We ran ωB97X-D3(BJ) on gaseous RhCp⁺ (doublet, cation of: (cyclopentadienyl)rhodium) and found that its zero-point vibrational energy is 2.269 eV.
When the reaction MoO2(acac)2(g) + 4 NH3(g) → Mo(s) + 4 HCN(g) + 6 CO(g) + 11 H2(g) (acac: acetylacetonate) is calculated with RPBE//rev-vdW-DF2 (remark: this method missed its lab check, putting depositions too far uphill), the ΔE_elec of reaction is 16.85 eV, the Gibbs free energy of reaction at 200 °C and 1 bar partial pressure of each gas is 3.39 eV, the Gibbs free energy of reaction at 300 °C and 1 bar partial pressure of each gas is 1.17 eV and the Gibbs free energy of reaction at 400 °C and 1 bar partial pressure of each gas is -1.06 eV.
We ran r²SCAN molecular dynamics on one impact of a neutral 5 eV H atom on (100)-oriented Si slab with a 2×1 reconstruction and every dimer atom singly terminated by Cl (incident along the normal, on a line that passes 1.91 Å from Si 1.2 Å below the top and 0.14 Å from Si 2.5 Å below the top, slab at 0 K, depths below the host's highest atom, negative above it) (remark: one trajectory, not a mean) and found that its change in potential energy ΔU at t = 0.3 fs is -0.04 eV, its change in potential energy ΔU at t = 2.3 fs is -0.01 eV, its change in potential energy ΔU at t = 4.4 fs is 0.01 eV, its change in potential energy ΔU at t = 6.4 fs is -0.04 eV, its change in potential energy ΔU at t = 8.4 fs is -0.15 eV and its change in potential energy ΔU at t = 10.4 fs is -0.27 eV.
When rutile-phase TiO2 ((100) film at -2% biaxial strain, space group Pnnm) is calculated with r²SCAN+rVV10 (remark: not checked against measurements), the average distance from Ti to its bonded neighbors is 1.943 angstrom, the shortest Ti bond length is 1.929 angstrom, the effective coordination number (ECoN) of Ti is 6, the maximum deviation of titanium from its ideal crystallographic position is 0.00 angstrom and the maximum deviation of oxygen from its ideal crystallographic position is 0.08 angstrom.
When the second intermediate in the aqueous cleavage of the Si-N bond of SiH-NH at a corner of the cage Si4(NH)6, whose other corners bear H (a cluster model of silicon nitride) by F⁻ (3 further explicit waters, etchant at 1 mol/L, associative path; at this point: adduct) is calculated with B3LYP-D4/C-PCM, the Si–N distance to the leaving group is 2.152 angstrom, the Si–F distance to the incoming group is 1.717 angstrom and the bond angle between the newly attached and departing groups is 171 deg.
When an O atom (bonded to 2 In and 2 Zn; 3.02 Å from the defect) at an O vacancy holding one H (charge +1; as H on metal; the missing O was bonded to 3 In and 1 Zn; nearest metals Zn at 1.7 Å, In at 2.2 Å, In at 2.5 Å, In at 2.6 Å and In at 3.4 Å) in a-In–Ga–Zn–O with cation ratio In:Ga:Zn = 3:1:2 is calculated with HSE06 on r²SCAN geometries (remark: such values missed their lab check; a learned potential made the glass; includes a lasting rearrangement of the glass), the C_Q (e²qQ/h) of ¹⁷O is 3.37 MHz.
We ran r²SCAN on r²SCAN+rVV10 geometries on a Hf atom (bonded to 4 F, and to 2 O of the surface) of intact adsorbed HfF4 on α-cristobalite SiO2(101) with 4.9 single silanols per nm² (coverage 0.61 per nm²) and found that its Bader charge on Hf in the ground state is 2.75 e, its Bader charge of Hf with the core hole (hole charge included) is 3.02 e and its number of electrons gained by the adsorbate on core-hole formation from Bader analysis, which overestimates the charge transfer is 0.19.
When CHCCCHCHC adsorbed on Al/Ir-terminated IrAl(110) is calculated with RPBE//rev-vdW-DF2 (remark: the same calculation in rev-vdW-DF2 missed its lab check), the E_f (vs. CH4(g), H2(g)) is 9.79 eV.
When an In atom (with a share of the trapped electrons; neighbours O at 2.11, 2.18, 2.18 and 2.46 Å; nearest metal In at 2.84 Å; 4.25 Å from the defect) at interstitial H (charge -1; as a hydroxyl; nearest metals Zn at 2.4 Å, Zn at 2.5 Å, In at 2.6 Å, Zn at 3.0 Å and Ga at 3.4 Å) in amorphous InGaZnO4 is calculated with r2SCAN meta-GGA (remark: a learned potential made the glass; metals trap two of the electrons, and in HSE06 such forms are almost never as stable as charge +1), the change in s-orbital occupation in the atomic sphere relative to the same atom in the defect-free structure is 0.13.
When the band of the rock of CH2 bonded to C and S (mixed with the rock of CH3 bonded to C; one mode per cell) at the reacting site after the step EtSH → SEt* + H* (EtSH dissociates at a bond to H) on clean Co(0001) (0.8 nm² surface cell) is calculated with r²SCAN+rVV10 (remark: the product may have lower forms), the proportion of the band due to the named motion is 68 %.
We ran r2SCAN meta-GGA on a Pt_{Ga} center in wurtzite GaN (space group P63mc) (M_tot = 2 μ_B at q = -1, M_tot = 1 μ_B at q = -2) (remark: one charge would lose its carrier to a band) and found that its mass-weighted structural difference ΔQ = (Σ mi ΔR_i²)^½ between charge states -1 and -2 is 5.20 amu^½ Å and its ΔR_max between charge states -1 and -2 is 0.35 angstrom.
We ran rev-vdW-DF2//r²SCAN+rVV10 on the etch step (*Ge)2GeCl2 + HCl(g) → (*Ge)GeCl3 + *GeH (HCl breaking the Ge-Ge back bond; once the site has reacted with 1 Cl2) on (100)-(2×1) Si0.5Ge0.5 with one Cl on each dimer atom (at a site where one Ge atom starts bonded to Cl at 2.14, Cl at 2.25, Ge at 2.43, Ge at 2.53 Å, 1.22 nm² cell) (remark: r2SCAN+rVV10 missed its lab check on barriers; includes the strain of a crowded layer; one random arrangement of the alloy) and found that its activation energy Ea, referenced to the adsorbed state is 1.06 eV, its transition-state energy relative to the separated reactants is 0.76 eV and its energy barrier for the back reaction is 1.31 eV.
When the reaction 1/2 F2(g) → F(surface) on bare Cu(110) following fluorine adsorption, 16.7 × 10¹⁴ cm⁻² F added (0.72 nm² supercell) is calculated with RPBE//r²SCAN+rVV10 (remark: r2SCAN+rVV10 missed its lab check; a rebuilt layer, which a real surface needn't reach), the coverage-averaged reaction energy, 0 → this coverage is -2.34 eV and the coverage-averaged reaction energy, 11.2 nm⁻² → this coverage is -2.07 eV.
We ran r²SCAN on HSE06 geometries on a C_{O} center in beta-Ga2O3 (space group C2/m) (charge +1, spin 1/2, on the O site with 3 Ga at a mean 1.87 Å, about Cs symmetry, nucleus: O with 4 Ga at 1.83 to 2.10 Å, 2.72 Å from the atom with the most spin, mean of 2 alike) (remark: this charge is never the stable one) and found that its nuclear quadrupole coupling constant of ¹⁷O is -2.48 MHz and its spin density integrated over the atom's Voronoi cell is 0.045 electrons.
When a Zn atom (bonded to 4 O; to 5 O without the defect; 3.99 Å from the defect) at an O vacancy (charge +2; the missing O was bonded to 4 Zn; nearest metals Zn at 1.9 Å, Zn at 2.4 Å, Zn at 2.7 Å, Zn at 2.8 Å and Ga at 3.1 Å) in amorphous Ga-Zn mixed oxide with a molar Ga-to-Zn ratio of 1:5 is calculated with LAK on r²SCAN geometries (remark: such values missed their lab check; a learned potential made the glass; includes a lasting rearrangement of the glass; the sign means little, as η is near 1), the ⁶⁷Zn quadrupole coupling constant (C_Q) is 20.9 MHz.
When a pair of neutral B and Ta atoms in vacuum (lowest-energy electronic solution found, vs. two non-interacting atoms) is calculated with scalar-relativistic r²SCAN (remark: not checked against measurements), the energy relative to the separated atoms at R = 0.45 Å is 780.4 eV, the energy relative to the separated atoms at R = 0.5 Å is 567.7 eV and the energy relative to the separated atoms at R = 0.6 Å is 318.1 eV.